DFT results

r²SCAN gives the (100) facet of tetragonal ScCoC2 (P4/nmm) (terminated by ScCoC2 over ScCoC2) an out-of-plane displacement of outer scandium atoms (positive away from the slab centre) of -0.14 Å and an out-of-plane displacement of outer cobalt atoms (positive away from the slab centre) of -0.03 Å.
r²SCAN gives the (101) facet of tetragonal YTiGe (I4/mmm) (terminated by half a plane of Y over Ge) a workfunction of 3.53 eV.
r²SCAN gives a dilute Al solute in TiVMn2 (P4/mmm) (remark: it replaces V) a solution energy at the solubility limit of 0.16 eV and a solute-induced volume change of 5.5 Å³ per solute atom.
r²SCAN gives the (20-1) facet of monoclinic Ag2VO2(PO4) (C2/m) (terminated by Ag2O over 3 O) an out-of-plane displacement of outer silver atoms (positive away from the slab centre) of -0.48 Å and an out-of-plane displacement of outer oxygen atoms (positive away from the slab centre) of 0.00 Å.
r2SCAN+rVV10 with HSE06 band edges predicts that sulfur replacing bromine in triclinic Y6PdBr10 (P-1) (2i site, fractional coordinates 0.45, 0.82, 0.09, growth regime where this defect forms most readily) (remark: further charges may be stable) has a formation energy in the -1 charge state with the Fermi level at the valence band maximum of 0.94 eV.
HSE06 predicts that titanium replacing hafnium paired with aluminum replacing hafnium in monoclinic HfZrO4 (Pc) (ordered alloy structure) (remark: Al_Hf–Ti_Hf can rearrange into a lower defect) has an E_b ((Al_Hf-Ti_Hf)⁰ from Al_Hf⁰ + Ti_Hf⁰, energy cost of separating the pair) of 0.22 eV, an E_b ((Al_Hf-Ti_Hf)⁻ from Al_Hf⁻ + Ti_Hf⁰, energy cost of separating the pair) of 0.20 eV, an E_b ((Al_Hf-Ti_Hf)²⁻ from Al_Hf⁻ + Ti_Hf⁻, energy cost of separating the pair) of -0.02 eV and an E_b ((Al_Hf-Ti_Hf)³⁻ from Al_Hf⁻ + Ti_Hf²⁻, energy cost of separating the pair) of -0.15 eV.
HSE06 predicts that antisite nitrogen on the aluminum sublattice in monoclinic GaAl2N3 (Cm) (2a (0.67, 0, 0.33)) (remark: further charges may be stable) has an ε(2+/+) − E_v of 1.07 eV, an E_c − ε(2+/+) of 3.61 eV, an ε(+/0) − E_v of 2.20 eV, an E_c − ε(+/0) of 2.49 eV, an ε(0/-) − E_v of 2.71 eV and an E_c − ε(0/-) of 1.98 eV.
r2SCAN with HSE06 band edges gives antisite tellurium on the barium sublattice in monoclinic BaV2TeO8 (P21/c) (remark: From another starting structure this defect rearranged the whole cell, so a lower form exists, its energies are upper limits, and its levels may be wrong) an ε(4+/2+) − E_v of 1.04 eV, an E_c − ε(4+/2+) of 2.84 eV, an ε(2+/+) − E_v of 2.04 eV and an E_c − ε(2+/+) of 1.84 eV.
r²SCAN predicts that diffusion of beryllium-site gallium via beryllium vacancies in BeO (wurtzite, q=-1) (remark: this method missed its lab check) has a migration barrier in the (0 0 1) plane of 1.81 eV.
r2SCAN+rVV10 with HSE06 band edges predicts that fluorine replacing tellurium in monoclinic Ag2In2TeSe3 (C2) (at the defect's most favorable μ limit) has a formation energy in the +1 charge state with the Fermi level at the valence band maximum of 0.72 eV, a formation energy in the 0 charge state with the Fermi level at the valence band maximum of 1.63 eV and a formation energy in the -1 charge state with the Fermi level at the valence band maximum of 2.62 eV.
r²SCAN predicts that the (100) facet of monoclinic Gd2GeO5 (P21/c) (terminated by 2 O over Gd) has an occupied surface-state level above the bulk VBM of 0.29 eV and a direction-averaged surface stress (tensile positive) of 0.9 N/m.
HSE06 gives Cl_i migration in InP (q=-1) a migration barrier in all three dimensions of 0.91 eV.
r2SCAN with HSE06 band edges gives Ge on P's site in SrP2 (P21/c) (site 4e at 0.43 0.6 0.28) a photoluminescence linewidth at room temperature for recombination of a valence-band hole with the defect in charge state -1 of 0.26 eV.
r²SCAN gives the (001) facet of monoclinic Sc2Cu2Zn3 (C2/m) (terminated by Sc over Cu) a workfunction of 3.31 eV.
HSE06 predicts that lithium replacing strontium in triclinic Sr2B5O9(OH)·H2O (P1) (1a (0.0, 0.81, 0.48)) (remark: further charges may be stable) has an ε(0/-) − E_v of 1.13 eV and an E_c − ε(0/-) of 5.82 eV.
r²SCAN predicts that the (010) facet of gamma-Li3PS4 (terminated by Li2S2 over PS, from the bulk band edges) has an E_vac − E_CBM of 3.12 eV.
r²SCAN gives the (100) facet of ordered inverse spinel MgGa2O4 (P4122) (terminated by half a plane of Ga2O4 over MgGa3O4) an out-of-plane displacement of outer oxygen atoms (positive away from the slab centre) of -0.01 Å and an out-of-plane displacement of outer gallium atoms (positive away from the slab centre) of -0.21 Å.
r2SCAN with HSE06 band edges predicts that arsenic replacing sulfur in 2H beta-CuSCN (host decomposition products as atomic reservoirs) (remark: further charges may be stable) has a formation energy ΔE_f with the Fermi level at the center of the bandgap of 1.00 eV.
r²SCAN gives the (10-11) facet of trigonal Ba2SrO3 (P-3m1) (terminated by half a plane of O over Ba, O and Sr) a surface energy σ of 0.66 J m⁻².
r²SCAN predicts that the (011) facet of triclinic CsKMo3O10 (P-1) (terminated by O over O and CsO) has an out-of-plane displacement of outer oxygen atoms (positive away from the slab centre) of -0.05 Å.
r²SCAN gives the (100) facet of CsCl-type RuSi (Pm-3m) (terminated by half a plane of Si over Ru) a surface energy σ of 1.89 J m⁻².
HSE06 predicts that the (100) surface of LiMn2O4 (C2/m) (ending in Mn2O4 over Li, from the bulk band edges) has a VBM depth below vacuum of 7.30 eV.
r²SCAN predicts that a small hole polaron in Na3As-type Li3P (remark: no self-trapped carrier was found) has an E_ST of 0.00 eV.
r2SCAN with HSE06 band edges predicts that a vacant barium site in fresnoite (Ba2TiSi2O8) (remark: further charges may be stable) has a number of unpaired electrons in the 0 charge state of 0.00, a number of unpaired electrons in the -1 charge state of 1 and a number of unpaired electrons in the -2 charge state of 0.00.